DFT results

ScAl (Pm-3m), sodium diffusion via vacancies, on Sc's site, paired with a vacancy of Sc by optB86b-vdW on r2SCAN geometries (remark: not checked against measurements) → Eb(solute–vacancy), with Eb > 0 for attraction 0.01 eV
Nb4N3 (I4/mmm), indium diffusion via vacancies, on Nb's site, paired with a vacancy of Nb by RPBE on r2SCAN geometries (remark: not checked against measurements; the host rearranges differently round the pair and the lone vacancy) → Eb(solute–vacancy), with Eb > 0 for attraction 0.69 eV
MoP (P-6m2), Sn migration by the vacancy mechanism, on Mo's site, paired with a vacancy of Mo by RPBE on r2SCAN geometries (remark: not checked against measurements; a structure wasn't relaxed in its final electronic state) → Eb(solute–vacancy), with Eb > 0 for attraction 0.50 eV
TaSi2 (P6_222), yttrium diffusion via vacancies, on Ta's site, paired with a vacancy of Ta by r²SCAN (remark: not checked against measurements) → Eb(solute–vacancy), with Eb > 0 for attraction 0.26 eV
RhAl (Pm-3m), bismuth diffusion via vacancies, on Rh's site, paired with a vacancy of Rh by r²SCAN (remark: not checked against measurements; may not be converged with the cell's size) → Eb(solute–vacancy), with Eb > 0 for attraction 0.39 eV
TaN (P-62m), yttrium diffusion via vacancies, on Ta's site, paired with a vacancy of Ta by RPBE on r2SCAN geometries (remark: not checked against measurements; may not be converged with the cell's size) → Eb(solute–vacancy), with Eb > 0 for attraction -0.31 eV
IrSi (Pnma), Ag migration by the vacancy mechanism, on Ir's site, paired with a vacancy of Ir, axes b < a < c by RPBE on r2SCAN geometries (remark: not checked against measurements) → Eb(solute–vacancy), with Eb > 0 for attraction 0.04 eV
PtAl2 (Fm-3m), Os migration by the vacancy mechanism, on Al's site, paired with a vacancy of Al by RPBE on r2SCAN geometries (remark: not checked against measurements) → Eb(solute–vacancy), with Eb > 0 for attraction 0.95 eV
OsAl (Pm-3m), V migration by the vacancy mechanism, on Al's site, paired with a vacancy of Al by r²SCAN (remark: not checked against measurements; a lower, disordered structure isn't counted; in the lowest pair an atom of Os has filled the Al vacancy and left its own site empty) → Eb(solute–vacancy), with Eb > 0 for attraction -0.02 eV
Ti2AlN (P6_3/mmc), rhodium diffusion via vacancies, on Al's site, paired with a vacancy of Al by RPBE on r2SCAN geometries (remark: not checked against measurements) → Eb(solute–vacancy), with Eb > 0 for attraction -0.04 eV
NbC (Fm-3m), silver diffusion via vacancies, on C's site, paired with a vacancy of C by RPBE on r2SCAN geometries (remark: not checked against measurements; the ideal crystal is unstable in this method) → Eb(solute–vacancy), with Eb > 0 for attraction 0.02 eV
RuTi (Pm-3m), Sc migration by the vacancy mechanism, starting from Sc on Ru's site and a vacancy of Ru, whose lowest pair has Sc moved to Ti's site by optB86b-vdW on r2SCAN geometries (remark: not checked against measurements; a structure wasn't relaxed in its final electronic state; may not be converged with the cell's size; the host rearranges differently round the pair and the lone vacancy) → Eb(solute–vacancy), with Eb > 0 for attraction 0.55 eV
AuAl2 (Fm-3m), silver diffusion via vacancies, on Al's site, paired with a vacancy of Al by RPBE on r2SCAN geometries (remark: not checked against measurements) → Eb(solute–vacancy), with Eb > 0 for attraction 0.08 eV
MoC (P-6m2), germanium diffusion via vacancies, on Mo's site, paired with a vacancy of Mo by RPBE on r2SCAN geometries (remark: not checked against measurements) → Eb(solute–vacancy), with Eb > 0 for attraction 0.64 eV
ZrN (Fm-3m), bismuth diffusion via vacancies, on Zr's site, paired with a vacancy of Zr by optB86b-vdW on r2SCAN geometries (remark: not checked against measurements) → Eb(solute–vacancy), with Eb > 0 for attraction 0.30 eV
MoSi2 (I4/mmm), rhenium diffusion via vacancies, on Mo's site, paired with a vacancy of Mo by PBEsol on r2SCAN geometries (remark: not checked against measurements; may not be converged with the cell's size; a structure wasn't relaxed in its final electronic state) → Eb(solute–vacancy), with Eb > 0 for attraction 0.15 eV
VN (P-6m2), Cd migration by the vacancy mechanism, on N's site, paired with a vacancy of N by optB86b-vdW on r2SCAN geometries (remark: not checked against measurements; a structure wasn't relaxed in its final electronic state; the host rearranges differently round the pair and the lone vacancy) → Eb(solute–vacancy), with Eb > 0 for attraction 1.20 eV
TaC (Fm-3m), bismuth diffusion via vacancies, on Ta's site, paired with a vacancy of Ta by PBEsol on r2SCAN geometries (remark: not checked against measurements) → Eb(solute–vacancy), with Eb > 0 for attraction 0.14 eV
TiTaN2 (I4_1/amd), vacancy-mediated rhodium diffusion on the nitrogen sublattice, an ordered alloy by optB86b-vdW on r2SCAN geometries (remark: not checked against measurements) → Eb(solute–vacancy), with Eb > 0 for attraction 0.54 eV
NiSi2 (Fm-3m), cadmium diffusion via vacancies, on Si's site, paired with a vacancy of Si by PBEsol on r2SCAN geometries (remark: not checked against measurements) → Eb(solute–vacancy), with Eb > 0 for attraction -0.17 eV
WC (P-6m2), Hf migration by the vacancy mechanism, on W's site, paired with a vacancy of W by optB86b-vdW on r2SCAN geometries (remark: not checked against measurements; may not be converged with the cell's size) → Eb(solute–vacancy), with Eb > 0 for attraction 0.55 eV
TaB2 (P6/mmm), rhenium diffusion via vacancies, on Ta's site, paired with a vacancy of Ta by RPBE on r2SCAN geometries (remark: not checked against measurements) → Eb(solute–vacancy), with Eb > 0 for attraction 0.03 eV
Ru2Al3 (I4/mmm), zinc diffusion via vacancies, on Ru's site, paired with a vacancy of Ru by PBEsol on r2SCAN geometries (remark: not checked against measurements) → Eb(solute–vacancy), with Eb > 0 for attraction 0.38 eV
NbSi2 (P6_222), tantalum diffusion via vacancies, on Nb's site, paired with a vacancy of Nb by PBEsol on r2SCAN geometries (remark: not checked against measurements) → Eb(solute–vacancy), with Eb > 0 for attraction 0.00 eV